PET-MAD-S 1.6 (machine-learned potential) predicts that ZrAgZn intermetallic (space group P-62m, No. 189) has a bulk modulus of 109 GPa.
PBEsol predicts that vanadium tin antimonide (V6SnSb) (space group Pm-3, No. 200) has a bulk modulus of 184 GPa.
PET-OMat-S (machine-learned potential) gives AgNi3Cu2 intermetallic (space group P-3m1, No. 164) (lattice fixed to that of CoNi3Cu2) a bulk modulus of 255 GPa.
HSE06 gives double perovskite Sr2TiMoO6 (space group Fm-3m, No. 225) a bulk modulus of 198 GPa.
PBEsol gives sodium cadmium arsenide (Na4CdAs2) (space group R-3m, No. 166) a bulk modulus of 22 GPa.
HSE06 gives SrNiBr6 (space group R-3) a bulk modulus of 21 GPa.
PET-OMat-S (machine-learned potential) gives Ta3Co7NiAl intermetallic (space group P3m1, No. 156) a bulk modulus of 209 GPa.
HSE06 predicts that Mo4CoRh (space group F-43m) has a bulk modulus of 211 GPa.
r²SCAN predicts that Ir3Al3Si (space group R-3m) (on the lattice of Co3Al3Si) has a bulk modulus of 424 GPa.
MACE-MPA-0 (machine-learned potential) predicts that V5Ru2Fe intermetallic (space group I4/mmm, No. 139) has a bulk modulus of 249 GPa.
rigid-ion Morse (force field) predicts that 9R-BaGeO3 (space group R-3m) has a bulk modulus of 132 GPa.
r²SCAN gives Hf3Ta4N7 (space group C2/m) a bulk modulus of 286 GPa.
PET-OMat-S (machine-learned potential) gives Cd5MgSTe5 (space group Pmm2) a bulk modulus of 37 GPa.
SG4 gives BeHg3S2Te2 (space group R3m, No. 160) (lattice fixed to that of BeCd3S2Te2) a bulk modulus of 56 GPa.
PET-OMAD-S (machine-learned potential) gives Ti5Mo4Ir (space group P4/mmm) a bulk modulus of 174 GPa.
r²SCAN gives zirconium niobium magnesium carbide (Zr3NbMg2C2) (space group P3m1, No. 156) a bulk modulus of 100 GPa.
MACE-MPA-0 (machine-learned potential) predicts that barium strontium ruthenium selenide (Ba2SrRuSe6) (space group I4/m, No. 87) has a bulk modulus of 48 GPa.
MACE-MPA-0 (machine-learned potential) gives Pd4Co5Ni intermetallic (space group P-6m2, No. 187) a bulk modulus of 178 GPa.
EAM (force field) predicts that Co3CuNi4 intermetallic (space group Cm, No. 8) has a bulk modulus of 174 GPa.
PET-OMat-S (machine-learned potential) predicts that Cr2NiAu intermetallic (space group P4/mmm, No. 123) has a bulk modulus of 211 GPa.
PBEsol gives Sr2Bi2O7 (space group C2/m) a bulk modulus of 67 GPa.
PET-OMat-S (machine-learned potential) gives L12 Fe3Pt (space group Pm-3m, No. 221) a bulk modulus of 133 GPa.
MACE-MPA-0 (machine-learned potential) gives MoIrCo (space group P21/m) a bulk modulus of 278 GPa.
r²SCAN gives Ga3AlBSb5 (space group R3m, No. 160) a bulk modulus of 59 GPa.
HSE12s gives RuCu3Al4 intermetallic (space group P4/mmm, No. 123) a bulk modulus of 141 GPa.
PBEsol gives In5Ga2Sb7 (space group R3m) a bulk modulus of 44 GPa.
r²SCAN predicts that ordered Cd0.25Hg0.75Te (space group I-42m, No. 121) has a bulk modulus of 40 GPa.
r2SCAN+D3(BJ) predicts that LaH2Br (space group R-3m, No. 166) has a bulk modulus of 34 GPa.
LDA gives AgZn5 intermetallic (space group P-62m, No. 189) a bulk modulus of 139 GPa.
MACE-MPA-0 (machine-learned potential) predicts that InAl4PSb4 (space group R3m, No. 160) has a bulk modulus of 52 GPa.
PET-OMAD-S (machine-learned potential) gives In2AlGaS4 (space group P1) a bulk modulus of 23 GPa.
PET-MAD-S 1.6 (machine-learned potential) gives MgHgZn3Se5 (space group Imm2) a bulk modulus of 55 GPa.